vdW-DF-C09 run on ZrPtIn (F-43m) finished: electronic DOS in a window of about ±0.4 eV centered on the Fermi energy = 1.227 states/eV per atom
r2SCAN+SOC run on Au2NiMo (P4mm, tetragonal), Cu_Au (next to 8 Au and 4 Mo), site fraction 1/16 (remark: doubtful: the cells may differ in a second way, such as a distortion that only some of them made, so their differences needn't come from the stated change) finished: electronic DOS in a window of about ±0.4 eV centered on the Fermi energy = 0.616 states/eV per atom
GGA-PBEsol run on niobium(II) oxide (Pm-3m, cubic), Pb_Nb, site fraction 1/12 finished: electronic DOS in a window of about ±0.4 eV centered on the Fermi energy = 0.391 states/eV per atom
r2SCAN+rVV10 run on Sn3Si3C4Ge2 (Cm), neutral Sn vacancy (next to 4 C), 36-atom cell finished: electronic DOS in a window of about ±0.4 eV centered on the Fermi energy = 0.254 states/eV per atom